At the r²SCAN level, an isolated [0001] wire in vacuum, 0.63 nm in diameter, of Al3Ir in P6_3/mmc (16 atoms/cell, cell formula Al12Ir4, competing magnetic solution, m_max = 0.12 μ_B, Σm_i = 0.3 μ_B) (remark: not checked against measurements; partly reconstructed from the ideal cut; another spin state competes) shows an area-normalized axial ballistic conductance of the wire at room temperature of 0.593 ×10¹⁵ S/m².